Computed values

Task: estimate the HSE06 result for K2CuAl3Te6 (C2/c).
Answer: calculated VBM–CBM gap 2.69 eV